First-principles data

We ran r2SCAN on r2SCAN+rVV10 geometries on a Si atom (bonded to H and 3 C) of intact adsorbed SiHMe3 on clean C54 TiSi$_2$(001) surface (coverage = 0.64/nm2) (remark: the thin slab distorts; the surface is metastable, as it has a lower form; at best metastable, as a reacted form is lower) and found that its initial-state Bader charge of Si (no core hole) is 2.76 e, its q$_{Bader}$(Si) with the core hole (hole charge included) is 1.75 e and its increase in the adsorbate's Bader electron population with the core hole (an overestimate of the charge transfer) is 0.38. We ran r2SCAN with semicore states on an O atom (bonded to 2 In and 2 Zn at 1.89 to 2.19 Å) in InGaZnO$_4$ (amorphous, low density, 5.53 g/cm³) (undefected host, quenched structure no. 4) (remark: such values missed their lab check; a learned potential made the glass) and found that its C_Q(¹⁷O) is -1.57 MHz. We ran r2SCAN+rVV10//rev-vdW-DF2 on the reaction Rh(C2H4)2(Cp)* → Rh(cyclo[CCHCHCHCH])(C2H4)2* + H* on Rh(111) (remark: the same calculation in rev-vdW-DF2 missed its lab check; the slab's lower magnetic state isn't used) and found that its activation energy from the adsorbed reactant is 0.61 eV and its saddle-point energy with respect to the gaseous reactant is -1.17 eV. We ran scalar-relativistic LDA on an isolated neutral P–Nb atom pair (most stable electronic state found, E = 0 for the dissociated atoms) (remark: not checked against measurements) and found that its pair potential V(r) at r = 1.1 Å is 66.95 eV, its pair potential V(r) at r = 1.2 Å is 41.28 eV, its pair potential V(r) at r = 1.3 Å is 25.15 eV, its pair potential V(r) at r = 1.4 Å is 14.70 eV, its pair potential V(r) at r = 1.5 Å is 7.255 eV and its pair potential V(r) at r = 1.6 Å is 2.200 eV. We ran r2SCAN on HSE06 geometries on the C self-interstitial in 4H-silicon carbide (4H polytype, charge 0, spin 1, about Cs symmetry, nucleus: C with 1 C at 1.36 Å and 2 Si at 1.78 Å, part of the defect and with the most spin) and found that its spin-up minus spin-down electron count in the atom's Voronoi cell is 0.666 electrons. When the reaction WO2Cl2(g) + 5 SiH3N(CH3)2(g) → WSi2(s) + 5 CH3NCH2(g) + SiCl2(g) + 2 SiO(g) + 10 H2(g) is calculated with rev-vdW-DF2 (remark: this method missed its lab check, putting depositions too far uphill), the reaction energy (electronic) is 9.27 eV, the Gibbs reaction energy at 200 °C, all gases at 1 bar each is 0.77 eV, the Gibbs reaction energy at 300 °C, all gases at 1 bar each is -0.73 eV and the Gibbs reaction energy at 400 °C, all gases at 1 bar each is -2.25 eV. We ran RPBE//r2SCAN+rVV10 on the reaction Ge2H6(g) → Ge2H5* + H* (dissociative adsorption) at the two atoms of one dimer (bare Ge and bare Ge) on otherwise hydrogen-terminated Si(001) 2x1 surface (A = 2.36 nm² per surface cell) (remark: not checked against measurements) and found that its pre-reaction adsorption energy, negative when bound is 0.25 eV and its reaction energy relative to the separated reactants is -1.10 eV. We ran r2SCAN+rVV10 on the band of the scissor of NH2 bonded to Si (2 modes per cell) at the reacting site before the step N-H* + SiMe3Cl → N-SiMe2Cl* + CH4 on β-Si3N4(0001) with 6.0 NH2 and 6.0 NH per nm² (1.5 nm² cell) (remark: not checked against measurements) and found that its IR intensity per cell with the field normal to the surface is 60 km/mol.